Simulation summary

formula, space group, functional, result
orthorhombic Cs2PdH2, Pnnm, r2SCAN+rVV10, electron DOS effective mass 1.5 m₀; effective density of states in the conduction band at 300 K 4.7e+19 cm^-3; energy separation to the next conduction band 0.22 eV; hole mass 3.8 m₀; valence band DOS mass 5.9 m₀; hole effective density of states (Nv) at 300 K 3.6e+20 cm^-3
monoclinic RbPbFeBr5, C2/c, r2SCAN+U+rVV10, maximum spin moment within an atomic sphere 3.56 μB
monoclinic HfZrIr2Sb2, Pm, DFT-r2SCAN, 5s-projected electron count per Sb site in the occupied bands 1.5; normalized first moment of the occupied Sb 5s projected density of states about the VBM -10.14 eV; 5p-projected electron count per Sb site in the occupied bands 3.5; normalized first moment of the occupied Sb 5p projected density of states about the VBM -3.64 eV
cubic EuV2Al20, Fd-3m, DFT-r2SCAN, density of electronic states at εF 0.34 per eV per atom
triclinic C13H22N2O, P-1, r2SCAN+rVV10, minimum H–N interatomic distance 1.02 Å; minimum C–H interatomic distance 1.09 Å; minimum C–O interatomic distance 1.24 Å; minimum C–N interatomic distance 1.33 Å
GaAl2(PO4)3, C2, DFT-r2SCAN, average volume of gallium atoms by Bader partitioning 8.6 Å3; average volume of aluminum atoms by Bader partitioning 3.5 Å3; average volume of phosphorus atoms by Bader partitioning 2.7 Å3; average volume of oxygen atoms by Bader partitioning 17.4 Å3
PuVO5, C2/c, r2SCAN+U, energy above the convex hull 74 meV atom⁻¹; calculated density 5.58 g/cm3
tetragonal Ba2Ca2Sb2O, I4/mmm, r2SCAN+rVV10 shifted to the HSE06 gap, "n(0) 2.83; optical dielectric constant 8.03; n(589 nm) 3.09; birefringence Δn at long wavelengths 0.222; birefringence at 589 nm 0.097; E_onset (direct absorption, α = 1/μm) 0.96 eV"